With r2SCAN+rVV10, we obtain for acetone adsorbed on bare α-Al2O3(0001) (molecularly adsorbed at 0.73 per nm²) a shortest bond length between an O atom of the adsorbate and an Al atom of the surface of 1.87 Å, a maximum adsorption-induced C–O bond length change of 0.029 Å and a largest adsorption-induced change in C-C bond length of -0.029 Å. Calculations on PO adsorbed on Al/Ni-terminated NiAl(110) with rev-vdW-DF2 yield a closest O(ads)–Al(surf) contact of 1.82 Å, a closest P(ads)–Ni(surf) contact of 2.25 Å, a closest P(ads)–Al(surf) contact of 2.59 Å and a length of the O–P bond in the adsorbed state of 1.63 Å. With rev-vdW-DF2, we obtain for CH3CH(CH3)OH on the Al-terminated (110) surface of Al3Ti a closest O(ads)–Al(surf) contact of 2.00 Å, a d_C–C of the adsorbed species of 1.51 Å and a length of the C–O bond in the adsorbed state of 1.48 Å. Calculations on the COOH adsorbate on the Al/Sc-terminated Al3Sc(111) facet with rev-vdW-DF2 yield a closest O(ads)–Al(surf) contact of 1.92 Å, a closest O(ads)–Sc(surf) contact of 2.31 Å, a closest C(ads)–Al(surf) contact of 2.00 Å, a closest C(ads)–Sc(surf) contact of 2.57 Å, a longest oxygen-carbon bond length in the adsorbate of 1.35 Å and a length of the O–H bond in the adsorbed state of 0.98 Å. Calculations on O2 adsorbed on bare Al(111) (coverage 0.91 per nm², reacted: split into 2 × O (on Al), 1 O-O bond opened) with r2SCAN+rVV10 yield a shortest bond length between an O atom of the adsorbate and an Al atom of the surface of 1.82 Å. Calculations on H2O adsorbed on Al/Ir-terminated IrAl(110) with rev-vdW-DF2 yield a closest O(ads)–Al(surf) contact of 2.05 Å and a length of the O–H bond in the adsorbed state of 0.98 Å. Calculations on the O2 adsorbate on the Al/Co-terminated CoAl(110) facet with rev-vdW-DF2 (remark: some starts fell apart, so it may be short-lived) yield a closest O(ads)–Al(surf) contact of 1.79 Å, a closest O(ads)–Co(surf) contact of 1.90 Å and a d_O–O of the adsorbed species of 1.54 Å. With rev-vdW-DF2, we obtain for CFCCHC(CF2)O adsorbed on Al-terminated θ-CuAl2(001) a closest O(ads)–Al(surf) contact of 1.90 Å, a closest C(ads)–Al(surf) contact of 1.99 Å, a length of the O–C bond in the adsorbed state of 1.35 Å, a maximum C–C bond distance in the adsorbate of 1.48 Å and a longest carbon-fluorine bond length in the adsorbate of 1.41 Å. Calculations on COOH adsorbed on Al-terminated Al3Ta(110) with rev-vdW-DF2 yield a closest O(ads)–Al(surf) contact of 1.94 Å, a closest C(ads)–Al(surf) contact of 2.06 Å, a longest oxygen-carbon bond length in the adsorbate of 1.33 Å and a length of the O–H bond in the adsorbed state of 0.99 Å. With rev-vdW-DF2, we obtain for OSiO on the Al-terminated (100) surface of RuAl a closest O(ads)–Al(surf) contact of 1.77 Å and a length of the O–Si bond in the adsorbed state of 1.66 Å.